Simulation summary

| crystal | space group | theory | result |
|---|---|---|---|
| Al$_{6}$P$_{4}$SbAs | Cm | DFT-PBEsol | avg. distance from As to its 4 NNs 2.465 angstrom; avg. distance from Sb to its 4 NNs 2.610 angstrom |
| In4GaSb3As2 | Cm | DFT (r2SCAN) | avg. distance from As to its 4 NNs 2.641 angstrom; avg. distance from Sb to its 4 NNs 2.789 angstrom |
| In2GaAlAsP3 | Cm | DFT-PBEsol | avg. distance from As to its 4 NNs 2.496 angstrom; avg. distance from P to its 4 NNs 2.470 angstrom |
| GaAlAs$_{2}$ | Cm | DFT-PBEsol | avg. distance from As to its 4 NNs 2.456 angstrom |
| GaAlAsP | I212121 | DFT-PBE | avg. distance from As to its 4 NNs 2.475 angstrom |
| Ga2Al2As3P | Pm | DFT-PBEsol | avg. distance from As to its 4 NNs 2.449 angstrom; avg. distance from P to its 4 NNs 2.383 angstrom |
| In$_{5}$GaAsP$_{2}$Sb$_{3}$ | Pm | DFT-PBEsol | avg. distance from As to its 4 NNs 2.644 angstrom; avg. distance from P to its 4 NNs 2.570 angstrom |
| In$_{2}$Al$_{3}$As$_{4}$P | Imm2 | DFT-PBEsol | avg. distance from As to its 4 NNs 2.535 angstrom |